Within r²SCAN, Sr4CaSi2 (C2/c) is found to have a volume of 35.9 Å³/atom.

Within r²SCAN, MgRu5 (Cmcm) is found to have a volume of 14.5 Å³/atom.

Within r2SCANh, BaSrLuBiO6 (Pc) is found to have a volume of 14.9 Å³/atom.

AlTiS3 (P-3m1) was studied in r2SCAN+rVV10, where its volume equals 19.9 Å³/atom.

Within rev-vdW-DF2, NaAuNb4Br4F24 (P-1) is found to have a volume of 17.8 Å³/atom.

Within r²SCAN, RbIn2 (Pm-3m) is found to have a volume of 42.7 Å³/atom.

Within r²SCAN, TaV2C2 (C2/m) is found to have a volume of 11.1 Å³/atom.

Within r2SCAN+rVV10, AuSb4P5 (P1) is found to have a volume of 24.2 Å³/atom.

Within r2SCAN+U+rVV10, GeW2O7 (P2/c) is found to have a volume of 12.4 Å³/atom.

BaZn3O4 (Pnma) was studied in r²SCAN, where its volume equals 14.1 Å³/atom.

Within r2SCAN+rVV10, AgInO(AsO4) (P-1) is found to have a volume of 13.2 Å³/atom.

Within r2SCAN+U, Mn2MoF7 (P21) is found to have a volume of 14.1 Å³/atom.